Crystal, Space group, Theory, Mass density [g cm⁻³], ΔE vs. competing phases [meV/atom], Cohesive energy (E_coh) [eV per atom], Total density of states (TDOS) at EF [per eV per atom]
ScCoSi3, Cmmm, GGA-PBE, 4.09, 9, 5.17, 0.48